Q: What does DFT (r2SCAN) give for the (110) surface of LiAsSe2 (C2/m) (16.2 Å film) (remark: doubtful: the cells may differ in a second way, such as a distortion that only some of them made, so their differences needn't come from the stated change)?
A: The E_vac − E_VBM is 5.32 eV.

Task: estimate the DFT (PBEsol) result for a neutral Sc vacancy in Sc2MgO4 (Fd-3m) (28-atom cell, from the pure elements).
Answer: defect formation energy 13.31 eV

Task: estimate the DFT (PBE) result for the monoclinic InTaS2Se2 (0 0 1) surface (P21/c) (12.7 Å thick film).
Answer: electron affinity (EA) 5.53 eV

Task: estimate the r2SCAN+D3(BJ)-ATM result for neutral interstitial As in rhombohedral InAlPAs (R3m) (cell size N_atoms = 32) (remark: doubtful).
Answer: total spin magnetic moment of the cell 0.104 μ_B and maximum spin magnetic moment on a single atom 0.023 μ_B

Q: What does WC give for the rock-salt InN (0 0 1) surface (Fm-3m) (18.6 Å thick film)?
A: The calculated energy gap is 0.00 eV.
Measurements on bulk InN (phase not stated) find a band gap of 0.7 eV (typical value).

Q: What does DFT (PBEsol) give for a La atom occupying a Ba lattice site (site 3 of 3) in hexagonal Ba4Nb2O9 (P63/m) (1 of 8 replaced)?
A: The lattice constant a is 6.055 Å, the cell length c is 15.81 Å, the doped-site bond distance d_avg, averaged over the 6 nearest neighbours is 2.365 Å and the relative change in mean atomic volume is -3.904 %.

Q: What does PET-OMat-S (machine-learned potential) give for Co4AlFe3 (Im-3m)?
A: The formation energy per atom is -0.19 eV atom⁻¹.

Q: What does DFT (PBE) give for rhombohedral LaSc2GaO6 (R3) (remark: doubtful)?
A: The conduction-band effective mass is 4.02 m0.

Task: estimate the PET-OMat-S (machine-learned potential) result for cubic Pb4TeS3 (Pm-3m) (remark: doubtful: the cell and its end members may not have kept one structure).
Answer: mixing energy relative to PbS and PbTe in the Fm-3m structure 65.85 meV per atom

Q: What does DFT (PBEsol) give for the hexagonal BiPd (11-20) surface (P63/mmc) (8.5 Å thick film)?
A: The mean nearest-neighbor separation is 2.753 Å, the film thickness measured between the outermost atomic centers is 6.386 Å and the shortest nearest-neighbor distance is 2.722 Å.

Task: estimate the PET-OMAD-S (machine-learned potential) result for antiperovskite Ca3NBi (Pm-3m).
Answer: formation energy per atom -1.13 eV atom⁻¹

Q: What does HSE06@PBE give for HfSnS4 (P3m1)?
A: The calculated widest gap in the density of states around EF is 1.910 eV and the calculated energy separation between the highest filled and lowest empty states is 1.910 eV.

Task: estimate the DFT (PBE) result for monoclinic Sc2In3Al3N8 (Cm).
Answer: lattice constant a 12.40 Å, unit-cell parameter b 3.373 Å and cell length c 11.73 Å

Q: What does DFT (PBEsol) give for rhombohedral RuCo (R-3m) (remark: not the ground state)?
A: The N(E) within ~0.2 eV of EF is 1.379 states/eV per atom, the average band velocity magnitude at EF is 4.057 10⁵ m/s, the spin polarization around the Fermi energy is -7.78 % and the maximum spin magnetic moment on a single atom is 0.917 μ_B.

Task: estimate the DFT (PBE) result for orthorhombic V4Co2Ni2SiGe3 (Fmm2).
Answer: calculated energy gap 0.00 eV

Task: estimate the LAK result for the hexagonal MgTe (10-10) surface (P63mc) (3.9 Å thick film) (remark: doubtful: it includes the strain energy of another functional's geometry).
Answer: γ_surf 0.31 J m-2